transition-state theory on HSE06-D3(BJ)//r²SCAN+rVV10 with a CCSD(T) cluster correction predicts that the reaction O-Ge(OEt)3* + NH3 → O-Ge(NH2)(OEt)2* + EtOH (co-reactant's ligand exchange; following O-H* + Ge(OEt)4 → O-Ge(OEt)3* + EtOH; the grafted Ge is bonded to one O of the surface) on low-cristobalite SiO2(101) carrying 4.9 single (Q³) SiOH groups per 100 Å² (cell area 1.63 nm²) (remark: r2SCAN+rVV10 missed its lab check on barriers; a higher saddle may lie on the way; the products lie above the transition state) has a log10 of the rate of crossing the barrier in s⁻¹ (from the gas at 1 Torr, per free site, 100 °C) of -3.7, a log10 of the rate of crossing the barrier in s⁻¹ (from the gas at 1 Torr, per free site, 200 °C) of -2.8, a log10 of the rate of crossing the barrier in s⁻¹ (from the gas at 1 Torr, per free site, 300 °C) of -2.2, a log10 of the rate of crossing the barrier in s⁻¹ (from the gas at 1 Torr, per free site, 400 °C) of -1.8, a log10 of the rate constant of crossing the barrier in s⁻¹ (from the adsorbed state, 100 °C) of -2.0 and a log10 of the rate constant of crossing the barrier in s⁻¹ (from the adsorbed state, 200 °C) of 0.8.

transition-state theory on r²SCAN+rVV10 gives the etch step (*Ge)GeH(OH)2 + HCl(g) → *GeH + GeHCl(OH)2(g) (HCl breaking the last Ge-Ge back bond) on Ge(111), with one H on each top Ge atom (1.25 nm² cell) (remark: this method missed its lab check on barriers) a log10 of the rate of crossing the barrier in s⁻¹ (from the gas at 1 Torr, per free site, 25 °C) of -14.9, a log10 of the rate of crossing the barrier in s⁻¹ (from the gas at 1 Torr, per free site, 250 °C) of -7.6, a log10 of the rate of crossing the barrier in s⁻¹ (from the gas at 1 Torr, per free site, 600 °C) of -3.5, a log10 of the rate constant of crossing the barrier in s⁻¹ (from the adsorbed state, 25 °C) of -11.3, a log10 of the rate constant of crossing the barrier in s⁻¹ (from the adsorbed state, 250 °C) of -1.2 and a log10 of the rate constant of crossing the barrier in s⁻¹ (from the adsorbed state, 600 °C) of 4.1.

transition-state theory on RPBE//r²SCAN+rVV10 gives the reaction N-ZrCl2(NH2)* + NH3 → N-ZrCl(NH2)2* + HCl (co-reactant's ligand exchange; following N-H* + ZrCl4 → N-ZrCl3* + HCl and then N-ZrCl3* + NH3 → N-ZrCl2(NH2)* + HCl; the grafted Zr is bonded to one N and three NH2 of the surface) on β-Si3N4(0001) with 6.0 NH2 and 6.0 NH per nm² (1.50 nm² cell) (remark: r2SCAN+rVV10 missed its lab check on barriers; the products lie above the transition state) a log10 of the rate of crossing the barrier in s⁻¹ (from the gas at 1 Torr, per free site, 100 °C) of -13.3, a log10 of the rate of crossing the barrier in s⁻¹ (from the gas at 1 Torr, per free site, 200 °C) of -10.1, a log10 of the rate of crossing the barrier in s⁻¹ (from the gas at 1 Torr, per free site, 300 °C) of -8.0, a log10 of the rate of crossing the barrier in s⁻¹ (from the gas at 1 Torr, per free site, 400 °C) of -6.6, a log10 of the rate constant of crossing the barrier in s⁻¹ (from the adsorbed state, 100 °C) of -6.4 and a log10 of the rate constant of crossing the barrier in s⁻¹ (from the adsorbed state, 200 °C) of -2.7.

transition-state theory on r²SCAN+rVV10 predicts that the reaction Si2Cl6(g) → Si2Cl5* + Cl* (dissociative adsorption) at the two atoms of one dimer (bare Si and bare Si) on otherwise Cl-terminated Si(001)-(2×1) (cell area 2.36 nm²) (remark: this method missed its lab check on barriers) has a log10 of the rate of crossing the barrier in s⁻¹ (from the gas at 1 Torr, per free site, 400 °C) of 0.4, a log10 of the rate of crossing the barrier in s⁻¹ (from the gas at 1 Torr, per free site, 600 °C) of 0.4, a log10 of the rate of crossing the barrier in s⁻¹ (from the gas at 1 Torr, per free site, 800 °C) of 0.4, a log10 of the rate of crossing the barrier in s⁻¹ (from the gas at 1 Torr, per free site, 1000 °C) of 0.5, a log10 of the rate constant of crossing the barrier in s⁻¹ (from the adsorbed state, 400 °C) of 8.2 and a log10 of the rate constant of crossing the barrier in s⁻¹ (from the adsorbed state, 600 °C) of 9.1.